Sn$_{2}$Pr$_{2}$O$_{5}$S$_{2}$ (I4/mmm, No. 139) was studied in PBEsol+SOC, where its magnetic moment equals 0.35 μB per atom.
Within SevenNet-l3i5 (machine-learned potential), BaSiTeO$_{6}$ (P-6c2, No. 188) (remark: without LO-TO splitting) is found to have a maximum zone-center phonon frequency (no LO-TO splitting) of 772 cm^-1.
Within LDA, AlSiS$_{3}$ (P-31m, No. 162) is found to have a calculated min. direct gap of 2.147 eV.
LuNbS₂O₂ (C2) was studied in GGA-PBEsol, where its V/N equals 16.4 Å³ per atom.
Experiment gives unstrained BN (hexagonal, P63/mmc) an exciton binding energy of 130 meV. Experiment gives unstrained BN (zincblende, F-43m) a refractive index of 2.117 (nominally at 540-590 nm). rhombohedral BN (under uniaxial strain of -2% in the [11-20] direction) was studied in HSE06+BSE, where its exciton binding energy (lowest direct state) equals 0.817 eV, its first bright exciton energy E$_{X}$ equals 5.216 eV and its index of refraction n at a wavelength of 589 nm accounting for electron-hole attraction equals 2.200.
Within HSE, Sr$_{4}$As$_{2}$HBr (R-3m, No. 166) (remark: doubtful: it includes the strain energy of another functional's geometry) is found to have a formation energy per atom of -1.33 eV per atom.
Within HSE, Rh$_{3}$Ni$_{3}$Sc$_{2}$B$_{4}$ (Cmmm, No. 65) is found to have a formation energy per atom of -0.66 eV per atom.
GaAgAu$_{2}$ (I4/mmm, No. 139) (same cell size and shape as Pt$_{2}$AgGa) was studied in HSE, where its DOS near E$_{F}$ (about ±0.2 eV) equals 0.234 states/eV per atom.
ZnNbHf$_{2}$ (P4/mmm, No. 123) was studied in MS-B86bl, where its DOS near E$_{F}$ (about ±0.2 eV) equals 1.082 states/eV per atom and its average Fermi velocity equals 3.534 10⁵ m/s.
D03 YMg$_{3}$ was studied in r²SCAN (remark: doubtful: the k-mesh, or the interpolation on it, may be too coarse), where its DOS near E$_{F}$ (about ±0.2 eV) equals 0.425 states/eV per atom and its average Fermi velocity equals 6.876 10⁵ m/s.
TlCdKCl$_{6}$ (P312, No. 149) was studied in PET-MAD-S 1.6 (machine-learned potential) (remark: without LO-TO splitting), where its maximum zone-center phonon frequency (no LO-TO splitting) equals 237 cm^-1.
InCdRhIr (F-43m, No. 216) was studied in LDA+SOC, where its formation energy per atom equals -0.12 eV per atom.
Within MACE-MPA-0 (machine-learned potential), Cu$_{4}$YLi (F-43m, No. 216) is found to have a min. optical phonon freq. at Γ (imag. as negative) of 103.2 cm^-1.
Within HISS, ZnNiY$_{2}$ (Fm-3m, No. 225) is found to have a DOS near E$_{F}$ (about ±0.2 eV) of 0.472 states/eV per atom and an average Fermi velocity of 5.949 10⁵ m/s.
Within WC, ordered Mg$_{0.2}$Cd$_{0.4}$Zn$_{0.4}$O (Imm2, No. 44) is found to have a directional harmonic mean hole mass ⟨1/m$_{h}$*⟩⁻¹ of 0.414 mₑ.
TiNbC (P4/nmm, No. 129) was studied in GGA-PBEsol, where its DOS near E$_{F}$ (about ±0.2 eV) equals 0.728 states/eV per atom, its VRH shear modulus G equals 112.2 GPa, its E$_{Hill}$ equals 284.6 GPa, its elastic stiffness c11 equals 373.6 GPa, its elastic stiffness c12 equals 202.5 GPa and its elastic stiffness c13 equals 114.6 GPa.
ZnAgAu$_{5}$ (P4/mmm, No. 123) was studied in PET-OMAD-S (machine-learned potential), where its elastic stiffness c44 equals 43.06 GPa, its VRH Poisson's ratio equals 0.400, its longitudinal acoustic velocity (polycrystalline average) equals 3.313 km s⁻¹, its v$_{t}$ (polycrystal) equals 1.353 km s⁻¹ and its Debye temperature from elastic wave velocities equals 176.5 K.
Within GGA-PBEsol, CdSrOSe (P6$_{3}$mc, No. 186) is found to have a directional harmonic mean hole mass ⟨1/m$_{h}$*⟩⁻¹ of 0.366 mₑ, a VRH shear modulus G of 23.68 GPa, an E$_{Hill}$ of 62.40 GPa, an elastic stiffness c11 of 95.23 GPa and an elastic stiffness c12 of 46.82 GPa.
MgZnGa4O8 (R3m) was studied in GGA-PBEsol, where its static dielectric constant ε$_{0}$ equals 11.1.
Within HSE, MnPbAl2 (I4/mmm) is found to have a magnetic moment of 1.04 μB per atom.
SnLa$_{3}$N (Pm-3m, No. 221) was studied in HSE, where its calculated band gap E$_{g}$ equals 0.00 eV.
Within GW (G₀W₀@r²SCAN), ordered AlP$_{0.25}$As$_{0.75}$ (R3m, No. 160) (at a pressure of 2 GPa) is found to have a calculated min. direct gap of 3.021 eV.
Pb$_{3}$Zn$_{2}$BaS$_{6}$ (C2/m, No. 12) was studied in MACE-MPA-0+D3(BJ) (machine-learned potential), where its V/N equals 24.7 Å³ per atom.
Within r²SCAN+rVV10, ordered GeS$_{0.5}$Se$_{1.5}$ (P-1, No. 2) is found to have a crystal density of 5.054 g/cc, a nearest-neighbor distance averaged over all atoms of 2.483 Å, a unit-cell parameter a of 6.574 Å, a lattice parameter b of 7.093 Å, a unit-cell edge length c of 7.094 Å and a ⟨d$_{NN}$⟩ (Ge site, 6-fold coordination) of 2.517 Å.
3R-Lu$_{2}$CCl$_{2}$ (at a pressure of 3 GPa) was studied in N12-SX, where its calculated min. direct gap equals 1.534 eV.
W$_{3}$V (I4/mmm, No. 139) was studied in HSE, where its calculated band gap E$_{g}$ equals 0.00 eV.
Within LDA, In$_{5}$ZnY (P4/mmm, No. 123) is found to have a formation energy per atom of -0.23 eV per atom.
Within GGA-PBEsol, VZrB$_{4}$ (P6/mmm, No. 191) ((2,2) superlattice) is found to have a DOS near E$_{F}$ (about ±0.4 eV) of 0.260 states/eV per atom.
BaO$_{4}$I$_{2}$ (Ccce, No. 68) was studied in vdW-DF-C09 (remark: doubtful: it relaxed to a cell whose proportions differ from the given one's by over 8%), where its V/N equals 20.0 Å³ per atom.
NbZnIn2 (P4/mmm) was studied in r²SCAN, where its formation energy per atom equals 0.03 eV per atom.
Within r²SCAN, GaLiSeS (I2$_{1}$2$_{1}$2$_{1}$, No. 24) (remark: doubtful: two programs disagree under PBEsol) is found to have a d$_{min}$(S–first shell) of 2.296 Å.
ordered Zn$_{0.5}$Hg$_{0.5}$Se$_{0.5}$Te$_{0.5}$ (P3m1, No. 156) (biaxial ε$_{∥}$ = -1.5%, (001) plane) was studied in Stillinger-Weber (force field), where its elastic strain energy equals 3.330 meV atom⁻¹ and its mean in-plane stress σ$_{∥}$ (positive = tensile) equals -1.312 GPa.